compound, space group, system, theory, remark, "near-Fermi-level density of states (DOS, window half-width ≈ 0.4 eV) [states/eV per atom]"
MgPt7Ge2Bi2, "Fmmm, No. 69", -, r2SCAN, -, 0.494
AgIn6Au5Sn3, "P1, No. 1", "Bi_In center (site 1 of 6), 1 of 12 replaced", HSE06, -, 0.313
Pt3Ag5, "R-3m, No. 166", -, r²SCAN+D3(BJ)-ATM+SOC, -, 0.407
Y8BTe4S3, "R-3m, No. 166", "Se_S center, 1 of 6 replaced", optPBE-vdW, -, 0.349
Nb3S4, P63/m, "La substituting for Nb, 1 in 12", r2SCAN, -, 0.345
CaTi2O4, Cmcm, "Na substituting for Ti, 12.5% Na", PBEsol, -, 0.335
Ba2PtCuSb2, P-6m2, -, LDA, doubtful, 0.400
RhPtPd4, C2/m, -, r2SCAN, -, 1.746
PdCuAl2, "Fm-3m, No. 225", "Co_Pd center, 1 of 8 replaced", rMS-RPBEl, -, 0.237
Sn4Se3S2, "Cm, No. 8", -, revTPSS, -, 0.417
Zr2S, "P-3m1, No. 164", "Se_S center, 1 of 9 replaced", HSE06, -, 0.328
Ca8As5S, "I-4, No. 82", -, SOGGA, -, 0.479